Computed values

Compound & Space group & Method & Mean clamped-ion dielectric constant & n_avg (long-wavelength limit, mean over directions) \\
\hline
TlGaCl2F4 & C2/m & r2SCAN & 3.196 & 1.788 \\
rhombohedral Cd3Zn2S3Se2 & R3m & r²SCAN+D3(BJ)-ATM & 5.880 & 2.425 \\